Simulation summary

formula, symmetry, system, functional, remark, result
Sc4IrCu2Zn(10-10), R-3m, film thickness 5.3 Å, rev-vdW-DF2, -, WF 3.51 eV
CaZnAsH(11-20), R-3m, film thickness 4.1 Å, r2SCAN meta-GGA, -, electron affinity (EA) 2.50 eV
KCdBiCl6, P312, "(11-20) surface, 3.5 Å film", r2SCAN meta-GGA, -, avg. NN distance r_NN 2.586 angstrom; slab thickness between the outermost nuclei 3.120 angstrom; shortest interatomic contact 2.406 angstrom
Co5Pd3, R3m, "(11-20) surface, 5.2 Å film", r2SCAN meta-GGA, -, magnetization M 1.35 μB/atom
Mg3V2O8, R-3m, -, r²SCAN+D3(BJ)-ATM, -, average volume per atom 10.8 Å³ per atom
LaScRu2O6, R3, -, r2SCAN meta-GGA, -, ρ_calc 6.534 g/cm3; avg. NN distance r_NN 2.080 angstrom; a-axis lattice constant 5.375 angstrom; lattice constant c 14.69 angstrom; average nearest-neighbor distance around Ru (CN = 6) 2.080 angstrom
CdZn2S2Se, R3m, "(11-20) surface, 5.9 Å film", DFT (PBEsol), -, electron affinity (EA) 3.80 eV
MgCd4ZnTe6, P3m1, "Tl_Cd defect (site 3 of 4), sublattice concentration 1/12", HSE06 hybrid DFT, doubtful, computed widest DOS gap near the Fermi level E_F 0.682 eV; total spin magnetic moment of the cell 1 μB
Ga2Al2B3P7, Cm, "neutral P_B defect (site 3 of 3), 42-site supercell", DFT (PBEsol), "doubtful: the moment doesn't fit the electron count, so bands are partly filled on this k-mesh", total spin magnetic moment of the cell 0.643 μB; largest atomic spin magnetic moment 0.056 μB
Ti6MnP2, P31m, "W_Ti defect (12-fold site), sublattice concentration 1/18", DFT (PBEsol), -, energy of substitution 0.44 eV
ScTiIr, P31m, -, r2SCAN meta-GGA, -, DOS within ~0.4 eV of E_F 0.989 states/eV per atom
SrMnBi2, C2, "neutral V_Bi defect (8-fold site), 32-site supercell", vdW-DF2, doubtful, total spin magnetic moment of the cell 0.002 μB; largest atomic spin magnetic moment 3.575 μB